## La2Si2O7 in the amorphous state, reaction Si-O + HBr → Si-Br + H-O of one molecule with one Si-O bond, single site picked for low TS energy, d(Si–O) = 1.61 Å, attacked Si coordination 4 O, leaving O coordination 1 Si + 2 La, angles to the bond at that O = 97°, 113°
r2SCAN on r2SCAN+rVV10 geometries results
remark: the same calculation in r2SCAN+rVV10 missed its lab check on reaction energies; a learned potential made the glass; other bonds change too; the search is unsure in glasses with a metal; the molecule splits at another bond first; the attacked bond doesn't fully break
energy change on reaction, starting from the free gas and the gas-free glass (negative when favoured): 0.65 eV

## holmium-doped o-HfO2 (Pbcn), dopant content 6.25% of cation sites, compensating oxygen-vacancy content 1.56% of oxygen sites, stress-free, Hf30Ho2O63 SQS supercell, one configuration
r2SCAN+rVV10 results
remark: not checked against measurements
energy above the polar orthorhombic phase (Pca2_1): 90.5 meV per formula unit

## amorphous mixed oxide of indium, gallium and zinc in the atomic proportions 3:2:1, Ga atom (bonded to 5 O; to 4 O without the defect; 2.63 Å from the defect) at an O vacancy holding two H (charge +2; as one H on metal and a hydroxyl; the missing O was bonded to 3 In and 1 Ga; nearest metals In at 2.1 Å, In at 2.2 Å, Ga at 2.4 Å, In at 2.4 Å and Ga at 3.7 Å)
LAK on r2SCAN geometries results
remark: such values missed their lab check; a learned potential made the glass; the sign means little, as η is near 1
C_Q(⁷¹Ga): 9.7 MHz

## bare β-Si3N4(0001) slab, etch step PF3(g) → F (on 1 Si) + PF2 (on 1 N and 1 Si) (PF3 breaking its P-F bond), simulation box with 1.50 nm² in-plane area
rev-vdW-DF2//r2SCAN+rVV10 results
remark: not checked against measurements; the surface is metastable, as it has a lower form
ΔE_rxn from isolated reactants to product: -4.20 eV